Calculated properties

* AlW₂B₂ (space group P4/mbm): DFT (r2SCAN) ρ 12.76 g/cm^3, energy relative to competing phases 4 meV atom⁻¹, E_coh 6.72 eV atom⁻¹, N(EF) 0.35 per eV per atom
* X2-scandium monosilicate: r2SCAN+rVV10 ρ 3.54 g/cm^3, energy relative to competing phases 16 meV atom⁻¹, E_coh 7.04 eV atom⁻¹ [expt.: density 3.52 g/cm³ (monoclinic C2/c, single crystal)]
* Bi2FeO6 (space group P42/mnm): DFT (r2SCAN) ρ 8.06 g/cm^3, energy relative to competing phases 78 meV atom⁻¹, E_coh 4.05 eV atom⁻¹, N(EF) 0.23 per eV per atom
* K4CoMo3O12 (space group P-1): r2SCAN+U ρ 3.29 g/cm^3, energy relative to competing phases -1 meV atom⁻¹
* Zn₃Rh₄Sb (space group I4/mmm): DFT (r2SCAN) ρ 10.73 g/cm^3, energy relative to competing phases -2 meV atom⁻¹, E_coh 4.10 eV atom⁻¹, N(EF) 0.18 per eV per atom
* Ta₂Te₂Se (space group P2₁/m): DFT (r2SCAN) ρ 9.91 g/cm^3, energy relative to competing phases 58 meV atom⁻¹, E_coh 5.12 eV atom⁻¹, N(EF) 0.42 per eV per atom
* Ti₃N₂ (space group Immm): DFT (r2SCAN) ρ 5.03 g/cm^3, E_coh 6.40 eV atom⁻¹, N(EF) 0.462 per eV per atom
* ordered ScSe₀.₅S₀.₅ (space group R3m): DFT (r2SCAN) ρ 4.39 g/cm^3, energy relative to competing phases 39 meV atom⁻¹, E_coh 5.36 eV atom⁻¹, N(EF) 0.14 per eV per atom
* K10Co4O9 (space group P1): r2SCAN+U ρ 2.92 g/cm^3, energy relative to competing phases -3 meV atom⁻¹
* Ir₃Sc₅ (space group P6₃/mcm): DFT (r2SCAN) ρ 8.72 g/cm^3, energy relative to competing phases 42 meV atom⁻¹, E_coh 6.07 eV atom⁻¹, N(EF) 0.66 per eV per atom
* double perovskite IrCuSr₂O₆: DFT (r2SCAN) ρ 7.13 g/cm^3, energy relative to competing phases -4 meV atom⁻¹, E_coh 4.96 eV atom⁻¹
* In₂GeTe (space group I4̄2d): DFT-PBEsol ρ 5.53 g/cm^3, energy relative to competing phases 44 meV atom⁻¹, N(EF) 0.00 per eV per atom
* GaY₃Se₂ (space group Immm): DFT (r2SCAN) ρ 5.55 g/cm^3, energy relative to competing phases 2 meV atom⁻¹, E_coh 5.03 eV atom⁻¹, N(EF) 0.19 per eV per atom
* Rh₂Mg (space group P6₃/mmc): r2SCAN+rVV10 ρ 8.19 g/cm^3, energy relative to competing phases 35 meV atom⁻¹, E_coh 4.76 eV atom⁻¹, N(EF) 0.64 per eV per atom
* Y₄Si₃ (space group I4̄3d): DFT (r2SCAN) ρ 4.30 g/cm^3, energy relative to competing phases 6 meV atom⁻¹, E_coh 5.18 eV atom⁻¹, N(EF) 0.07 per eV per atom
* Ho3InN (space group Pm-3m): DFT (r2SCAN) ρ 9.60 g/cm^3, energy relative to competing phases -101 meV atom⁻¹, N(EF) 0.36 per eV per atom
* InZnSbSe (space group R3m): r2SCAN+rVV10 ρ 5.47 g/cm^3, energy relative to competing phases 137 meV atom⁻¹, E_coh 2.82 eV atom⁻¹, N(EF) 0.01 per eV per atom
* Sc₃SbSe₂ (space group C2/c): DFT (r2SCAN) ρ 5.20 g/cm^3, energy relative to competing phases 43 meV atom⁻¹, E_coh 4.84 eV atom⁻¹, N(EF) 0.52 per eV per atom
* CuBiS (space group Pnma): r2SCAN+rVV10 ρ 7.21 g/cm^3, energy relative to competing phases 94 meV atom⁻¹, E_coh 3.41 eV atom⁻¹
* SnGa₂Te (space group I4̄2d): r2SCAN+rVV10 ρ 5.42 g/cm^3, energy relative to competing phases 41 meV atom⁻¹, E_coh 3.15 eV atom⁻¹
* TcP3 (space group Pnma): DFT (r2SCAN) ρ 5.14 g/cm^3, energy relative to competing phases -3 meV atom⁻¹, E_coh 4.63 eV atom⁻¹
* Sr4GeN4 (space group P-1), no spin: r2SCAN+rVV10 ρ 4.97 g/cm^3, E_coh 4.28 eV atom⁻¹
* CdPbAg₂Te₃S (space group Cm): r2SCAN+rVV10 ρ 6.26 g/cm^3, energy relative to competing phases 157 meV atom⁻¹, E_coh 2.86 eV atom⁻¹, N(EF) 0.12 per eV per atom
* PtTaSi (space group Pnma): DFT (r2SCAN) ρ 14.84 g/cm^3, energy relative to competing phases -33 meV atom⁻¹, E_coh 6.82 eV atom⁻¹, N(EF) 0.49 per eV per atom